According to r2SCAN+rVV10, the reaction OH* + CF3COOH → O2CCF3* + H2O (surface group's replacement) on hydroxylated m-ZrO2(-111) with 4.5 bridging OH groups per nm² (1.33 nm² surface cell) (remark: the product isn't quite the equation's) has a formed Zr-O bond length in the final state (FS) of 2.28 Å.
At the r2SCAN+rVV10 level, the reaction O-H* + O-Zr(NEtMe)3* → (O)2Zr(NEtMe)2* + HNEtMe (later ligand exchange; following O-H* + Zr(NEtMe)4 → O-Zr(NEtMe)3* + HNEtMe; the grafted Zr is bonded to one O of the surface) on OH-covered a-SiO2 with 4.1 OH nm⁻² (1.45 nm² surface cell) (remark: may be largely strain; one patch of a glass that a learned potential made) shows a formed Zr-O bond length in the final state (FS) of 2.02 Å.
At the r2SCAN+rVV10 level, the reaction O-ZrCl3* + H2O → O-ZrCl2(OH)* + HCl (co-reactant's ligand exchange; following O-H* + ZrCl4 → O-ZrCl3* + HCl; the grafted Zr is bonded to one O and one OH of the surface) on amorphous InGaZnO4 with 6.9 OH per nm² (1.16 nm² cell) (remark: one patch of a glass that a learned potential made; other bonds change too; the reference surface relaxed to a lower form) shows a formed Zr-O bond length in the final state (FS) of 1.92 Å.